First-principles data

- Au (111)/InAs (111)A interface: r2SCAN+rVV10 shortest interfacial contact distance 2.44 Å, interfacial dipole shift 0.35 eV
- V (100)/ML InSe contact: r2SCAN+rVV10 (remark: the sheet didn't stay whole) unrelaxed separation energy per unit area 5.061 J m-2, height of the monolayer above the substrate surface 1.523 Å, work function Φ of the contact 3.888 eV, E$_{vac}$(with sheet) − E$_{vac}$(without sheet) 1.279 eV
- Zr$_2$Si (101)/FeAs$_2$ (010) interface: r2SCAN+rVV10 shortest interfacial contact distance 2.47 Å, interfacial dipole shift -1.71 eV
- 2D heterostructure SnS$_2$/BiI$_3$: r2SCAN+rVV10 with HSE06 band edges (remark: this method failed a lab check: barrier for holes) valence band offset of BiI$_3$ with respect to SnS$_2$ 0.567 eV
- interface between CuAu (101) and Si$_3$N$_4$ (0001) (α-silicon nitride type): r2SCAN+rVV10 (remark: this method failed its lab check) work of interfacial separation per unit area 0.76 J m-2, adhesion energy W$_{ad}$ (capped at twice the metal's surface energy) 0.76 J m-2, θ$_c$ 118 degrees
- Ru$_2$B$_3$ (10$\bar{1}$2)/BaWO$_4$ (101) interface: r2SCAN+rVV10 (remark: this method failed a lab check: work of separation) interface separation energy 1.04 J m-2
- InSe (0001) [P$\bar{6}$m2] on a PdSe (100) substrate: r2SCAN+rVV10 with HSE06 band edges valence band offset of InSe with respect to PdSe -0.02 eV, conduction band offset of InSe with respect to PdSe 0.17 eV
- Al$_{0.1875}$Ga$_{0.8125}$As$_{0.9375}$Sb$_{0.0625}$/GaAs interface, (001) orientation, at the in-plane lattice constant of GaAs: HSE06+SOC conduction band offset of GaAs with respect to Al$_{0.1875}$Ga$_{0.8125}$As$_{0.9375}$Sb$_{0.0625}$ -0.106 eV, valence band offset of Al$_{0.1875}$Ga$_{0.8125}$As$_{0.9375}$Sb$_{0.0625}$ with respect to GaAs 0.009 eV, calculated band gap of Al$_{0.1875}$Ga$_{0.8125}$As$_{0.9375}$Sb$_{0.0625}$ 1.401 eV, calculated band gap of GaAs 1.304 eV
- AlB2-type YSi$_2$ (10$\bar{1}$0)/CaF$_2$ (111) interface: r2SCAN+rVV10 shortest interfacial contact distance 2.29 Å, interfacial dipole shift 1.07 eV
- crystalline Tc3Ir on amorphous Al2O3 with 2 O/nm² between them: r2SCAN with HSE06 band edges (remark: a learned potential made the glass; doubtful) Schottky barrier Φ$_p$ 3.62 eV
- AlGaAs$_2$/a-Y$_2$O$_3$ interface: r2SCAN with hybrid band edges (remark: a learned potential made the glass; this method failed its lab check) conduction band offset (CBO, Y$_2$O$_3$ relative to AlGaAs$_2$) 1.066 eV, valence band offset (VBO, hole barrier) 2.662 eV
- iridium containing dissolved tungsten at 600 kelvin: r²SCAN GB segregation free energy -0.195 eV, segregation energy at the most favorable site -0.282 eV, volume change per dissolved impurity atom 1.332 Å³
- hexagonal La (0001)/ZnF$_2$ (100) interface: r2SCAN+rVV10 (remark: this method failed a lab check: work of separation) interface separation energy 2.69 J m-2
- interface between Hf (0001) and TiSi$_2$ (001) (C49 type): r2SCAN+rVV10 interfacial spacing d 2.01 Å
- Ag$_3$Sn (001)/SrSn$_2$As$_2$ (0001) interface: r2SCAN+rVV10 interface separation energy 0.66 J m-2, shortest interfacial contact distance 2.86 Å, interfacial contact potential 0.71 eV
- YCu$_5$ (0001)/MgB$_4$ (100) interface: r2SCAN+rVV10 shortest interfacial contact distance 2.03 Å